Computed values

Task: estimate the r2SCAN+rVV10 result for Sc4Sb3Se (#65).
Answer: bulk modulus B0 75 GPa